PBEsol+D3 run on hexagonal BCl3 [P63/m, no. 176], at 3 GPa finished: lowest optical-branch frequency at the BZ center (negative for an imaginary mode) = 73.81 cm^-1
DFT-r2SCAN run on alpha-TiAu, +0.8% axial strain in the [001] direction finished: lowest optical-branch frequency at the BZ center (negative for an imaginary mode) = 99.16 cm^-1
PET-OMAD-S (machine-learned potential) run on cubic Cu3AsS4 [P-43m, no. 215] finished: lowest optical-branch frequency at the BZ center (negative for an imaginary mode) = 73.62 cm^-1
r²SCAN+D4 run on trigonal CsZnBiF6 [P312, no. 149] finished: lowest optical-branch frequency at the BZ center (negative for an imaginary mode) = -60.84 cm^-1, mean clamped-ion dielectric constant = 2.222, isotropically averaged refractive index n(λ → ∞) = 1.491, birefringence (ne − no) = -0.081
DFT-PBEsol run on rhombohedral Sr2AgO2Br [R-3m, no. 166] finished: lowest optical-branch frequency at the BZ center (negative for an imaginary mode) = 53.99 cm^-1, mean clamped-ion dielectric constant = 3.979, isotropically averaged refractive index n(λ → ∞) = 1.995, birefringence (ne − no) = -0.029
vdW-DF3-opt1 run on cubic Mg3HgO4 [P-43m, no. 215] finished: lowest optical-branch frequency at the BZ center (negative for an imaginary mode) = 92.22 cm^-1
PET-OMat-S (machine-learned potential) run on orthorhombic Ta2Pd [Fmmm, no. 69] finished: lowest optical-branch frequency at the BZ center (negative for an imaginary mode) = 69.14 cm^-1
DFT-PBEsol run on orthorhombic Hf2Mo2CN2 [Imm2, no. 44], using the Hf2Nb2CN2 cell parameters finished: lowest optical-branch frequency at the BZ center (negative for an imaginary mode) = 64.18 cm^-1
CHGNet 0.3.0 (machine-learned potential) run on tetragonal PbCoCu2O4 [P4/mmm, no. 123] finished: lowest optical-branch frequency at the BZ center (negative for an imaginary mode) = -336.7 cm^-1
DFT-PBEsol run on cubic Rb2AuCl [Fm-3m, no. 225] finished: lowest optical-branch frequency at the BZ center (negative for an imaginary mode) = 62.96 cm^-1, mean clamped-ion dielectric constant = 3.672, isotropically averaged refractive index n(λ → ∞) = 1.916, birefringence (ne − no) = 0.000
PET-OMAD-S (machine-learned potential) run on orthorhombic NbTaW4 [Cmmm, no. 65] finished: lowest optical-branch frequency at the BZ center (negative for an imaginary mode) = 139.3 cm^-1
EAM (force field) run on hexagonal CoPt5 [P-62m, no. 189] finished: lowest optical-branch frequency at the BZ center (negative for an imaginary mode) = 77.75 cm^-1